DFT results

formula  space group  theory  result
L10 TiGa  P4/mmm, #123  DFT-r2SCAN  a-axis plasma energy 5.3 eV; plasma energy along the c axis 4.4 eV
vanadium tin antimonide (V<sub>6</sub>SnSb)  Pm-3, #200  DFT-r2SCAN  unscreened plasma frequency 3.0 eV; rms Fermi velocity 0.24 ×10⁶ m/s; spin-summed density of states at the Fermi energy 0.92 per eV per atom; electron-phonon coupling strength 1.02; transport EPC parameter 0.93; energy below which phonons contribute 50% of the transport coupling constant λ<sub>tr</sub> 26 meV
MgPdBi  F-43m  PBEsol + spin-orbit coupling  unscreened plasma frequency 5.1 eV; rms Fermi velocity 0.78 ×10⁶ m/s; spin-summed density of states at the Fermi energy 0.36 per eV per atom; electron-phonon coupling strength 0.31; transport EPC parameter 0.30; energy below which phonons contribute 50% of the transport coupling constant λ<sub>tr</sub> 11 meV
Mg<sub>3</sub>Ir intermetallic  P6<sub>3</sub>cm, #185  PBEsol + spin-orbit coupling  unscreened plasma frequency 4.1 eV; rms Fermi velocity 0.56 ×10⁶ m/s; electron–phonon coupling-weighted log-average phonon energy ħω_log 13 meV; Allen–Dynes root-mean-square phonon frequency ω<sub>2</sub> 20 meV; EPC constant λ × second moment of the phonon energy ⟨ω²⟩ 90 meV²; energy below which phonons contribute 50% of the EPC constant λ 11 meV
barium antimonide (Ba<sub>2</sub>Sb)  I4/mmm, #139  PBEsol + spin-orbit coupling  a-axis plasma energy 2.6 eV; plasma energy along the c axis 0.63 eV
Zr2NiP2  P63/mmc  DFT-r2SCAN  a-axis plasma energy 2.4 eV; plasma energy along the c axis 2.2 eV
Y<sub>4</sub>TeS<sub>3</sub>  P6<sub>3</sub>/mmc, #194  DFT-r2SCAN  unscreened plasma frequency 2.6 eV; rms Fermi velocity 0.43 ×10⁶ m/s; electron–phonon coupling-weighted log-average phonon energy ħω_log 16 meV; Allen–Dynes root-mean-square phonon frequency ω<sub>2</sub> 19 meV; EPC constant λ × second moment of the phonon energy ⟨ω²⟩ 120 meV²; energy below which phonons contribute 50% of the EPC constant λ 15 meV
lanthanum copper antimonide (La<sub>2</sub>CuSb<sub>4</sub>)  P-4m2, #115  DFT-r2SCAN  a-axis plasma energy 5.6 eV; plasma energy along the c axis 1.3 eV